Computed values

monoclinic Ra2PbSn2S5 (space group Pc); HSE06 hybrid DFT; theoretical smallest valence-to-conduction band separation at the same k-point: 2.08 eV
wurtzite CdSe (space group P63mc); r2SCAN+rVV10; magnetization M: 0.00 μ_B/atom
triclinic K2MgMo2O8·2H2O (space group P-1); G0W0 with the Bethe-Salpeter equation (from r2SCAN); theoretical optical band gap (G0W0-BSE): 4.66 eV; lowest direct exciton energy (G0W0+BSE): 4.72 eV; theoretical exciton binding energy included in the optical gap: 2.80 eV
InS (space group R-3m); r2SCAN meta-GGA; theoretical band-gap energy: 0.38 eV [measured: InS (orthorhombic, Pnnm): band gap = 2.07 eV (4.2 K)]